single-layer SnS-type PbGeSe$_2$ with upper Ge/Se and lower Pb/Se atoms, polar displacement along the cell diagonal, own relaxed lattice by DFT-r2SCAN (remark: not checked against measurements) -> energy measured from that of the polar phase 40.27 meV per 4-atom cell
alpha-Al$_2$O$_3$, Zn substitutional on Al complexed with an Y substitutional on Al, lowest formation energy configuration for each q by DFT-HSE06 (remark: the supercell may bias an open shell's anisotropy; not checked against measurements) -> dΔE_f/dε for (001) in-plane biaxial strain (positive in tension), q = +1, ε$_F$ = 0 at the VBM -514 meV/%, lowest slope of formation energy vs. tensile strain among defect orientations, uniaxial stress along [100], charge +1, Fermi level at the valence band maximum -216 meV/%, formation energy change per unit tensile strain under [100] uniaxial stress, highest value over orientations, q = +1, E$_F$ at the valence band maximum -147 meV/%
amorphous InGaO_x (In/Ga = 3/1), Ga atom (bonded to 6 O; 3.34 Å from the defect) at an O vacancy holding one H (charge +1; as H on metal; the missing O was bonded to 4 In; nearest metals In at 2.2 Å, In at 2.4 Å, In at 2.6 Å, In at 2.7 Å and Ga at 2.9 Å) by DFT-r2SCAN (remark: such values missed their lab check; a learned potential made the glass) -> C_Q (e²qQ/h) of ⁷¹Ga 19.0 MHz, electric field gradient asymmetry parameter 0.35
wurtzite BeO (space group P6$_3$mc), O vacancy defect complexed with a Cl substitutional on O, lowest-energy state along the hop path by DFT-r2SCAN (remark: the pair may not be bound; a rival form or path lies close; not checked against measurements) -> lowest principal value of the force dipole tensor at defect charge q = +3, Fermi level at the top of the valence band (positive when it dilates the crystal) 20.4 eV, P$_2$ (principal elastic dipole components ordered P$_1$ ≤ P$_2$ ≤ P$_3$, positive = expansive), q = +3, E$_F$ = E$_{VBM}$ 20.9 eV, largest principal elastic dipole component, q = +3, Fermi level referenced to and set at the VBM (positive sign for lattice dilation) 36.4 eV
amorphous SiO$_2$ with 4.1 OH groups/nm², C atom (in C2H6NSb; bonded to 3 H and N; one of 2 alike) of the adsorbed product of the step O-H* + O-Sb(NMe2)2* → (O)2Sb(NMe2)* + HNMe2 (earlier: Sb(NMe2)3 binds at O-H and loses NMe2 as HNMe2), coverage 0.69 × 10¹⁴ cm⁻² by r2SCAN on r2SCAN+rVV10 geometries (remark: one small patch, and a learned potential made the glass; the surface is metastable, as it has a lower form; the product may have lower forms) -> net Bader charge of the carbon atom in the ground state 0.38 e, spread of the C 1s initial-state shifts across like atoms (highest minus lowest) 0.15 eV
CoSi$_2$ (space group Fm-3m), O diffusing interstitially by RPBE on rescaled r2SCAN geometries (remark: not checked against measurements; one hop wasn't confirmed by a DFT saddle, so a barrier may be higher) -> E$_m$ (3D diffusion, without ZPE) 0.95 eV, 3D diffusion barrier with r2SCAN zero-point correction 0.94 eV
SiHCl2 adsorbed on Ni-terminated δ-Ni2Si(100) (axes b < a < c) precovered with 2.9 PF3 per nm², 1.05 nm² cell by optB88-vdW//rev-vdW-DF2 (remark: the same calculation in rev-vdW-DF2 missed its lab check on clean surfaces; the layer rearranges into a higher form than its reference, and a lower one may exist) -> formation energy relative to HCl(g), SiH$_4$(g) and H$_2$(g) -3.14 eV, coverage-induced change in adsorption energy from the clean surface (positive if weaker) 0.10 eV
interstitial O near the interface of amorphous ZrO2 on amorphous SiO2, 0.4 Å into the amorphous ZrO2 from interface 1, bonded to 1 O + 1 Zr at charge +2, bonded to 1 Si + 1 Zr at charge -2 by DFT-HSE06 (remark: one site in one model; this method missed its lab check) -> 17O isotropic hyperfine interaction at the main spin-bearing atom, charge state +1 -43.7 MHz
VN (space group P-6m2), Au diffusing interstitially by optB86b-vdW on r2SCAN geometries (remark: not checked against measurements) -> migration barrier within the (001) plane 1.33 eV, 3D migration barrier 1.47 eV, solution energy at the highest saddle point, relative to bulk Au 16.76 eV
β-Si$_3$N$_4$(0001) with 6.0 NH$_2$/nm² and 6.0 NH/nm², band of the Si-N stretch of NH2 bonded to Si (3 modes per cell) at the reacting site before the step N-H* + RuCp2 → N-Ru(C5H5)* + CpH, cell covering 1.5 square nanometres by DFT-PBEsol (remark: not checked against measurements; rough, from few k-points) -> total in-plane IR intensity per cell (both components added) 320 km/mol
amorphous mixed oxide of indium, gallium and zinc in the atomic proportions 2:1:3, O atom (neighbours Zn at 1.92 Å (which has 4 O), Zn at 1.93 Å (4 O), In at 2.08 Å (5 O); 2.77 Å from the defect) at an O vacancy holding one H (charge -1; as H on metal; the missing O was bonded to 3 In and 1 Zn; nearest metals In at 2.0 Å, In at 2.1 Å, Zn at 2.4 Å, Zn at 3.2 Å and Zn at 3.2 Å) by DFT-r2SCAN (remark: not checked against measurements; a learned potential made the glass; it may ionize in a larger cell; metals trap two of the electrons, and in HSE06 such forms are almost never as stable as charge +1; includes a lasting rearrangement of the glass; without the cell's charged background, about 0.2 eV higher per unit of positive charge; with the core hole its sign may differ) -> initial-state O 1s binding energy relative to the average for oxygen in the defect-free film -0.97 eV, initial-state O 1s core-level binding energy shift relative to the same atom in the defect-free structure -0.73 eV
aqueous-phase scission of the silicon–germanium bond in SiH$_2$(GeH$_3$)-GeH$_3$ (a molecular model for SiGe) by the OH⁻ ion, 1 explicit waters beyond the reactants, c(etchant) = 1 mol/L, associative by ωB97M-V/SMD//B3LYP-D4 (remark: this method missed its lab check; with so few waters the barrier may be far off; ωB97M-V's barriers for Ge and SiGe are far above those from measured etch rates) -> effective activation Gibbs energy at 25 °C (maximum rise above the lowest preceding minimum, reactants included) 38.7 kJ mol⁻¹, log10 of the pseudo-first-order Eyring rate constant per bond in s⁻¹ at 25 °C and 1 mol/L etchant 6.0, per-bond log_10(k$_{TST}$/L mol⁻¹ s⁻¹) at 25 °C in the dilute limit 6.0
MoP (space group P-6m2), Be diffusion by exchange with a vacancy, on the P sublattice, in a pair with one P vacancy by PBEsol on r2SCAN geometries (remark: not checked against measurements) -> E$_b$(solute–vacancy), with E$_b$ > 0 for attraction -0.08 eV
amorphous mixed oxide of indium, gallium and zinc in the atomic proportions 1:2:1, O atom (bonded to 2 Ga and 1 Zn; to 2 Ga and 2 Zn without the defect; 3.15 Å from the defect) at an O vacancy (charge +2; the missing O was bonded to 2 Ga and 1 Zn; nearest metals Ga at 2.5 Å, Zn at 2.7 Å, Ga at 2.7 Å, Ga at 2.9 Å and Ga at 3.1 Å) by DFT-r2SCAN (remark: such values missed their lab check; a learned potential made the glass) -> ¹⁷O NMR quadrupolar coupling parameter C_Q 4.62 MHz, electric field gradient asymmetry parameter 0.50
Ir interstitial defect in hydrogenated a-C with 36 at.% H, average of the lowest-energy sites of the cells by r2SCAN+rVV10 on r2SCAN geometries (remark: not checked against measurements; the glass is a bond-switching model; charge or spin leaves the guest in some cells; inside a band) -> E(+/0) - E$_{VBM}$ -0.03 eV
reactant complex of the gas-phase ligand exchange AlH(CH3)2 + Si(CH3)3(N(CH3)2) → Al(N(CH3)2)(CH3)2 + SiH(CH3)3, singlet state by ωB97M-V//ωB97X-D3(BJ) (remark: not checked against measurements) -> enthalpy relative to the separated reactants at 298 K -110.9 kJ mol⁻¹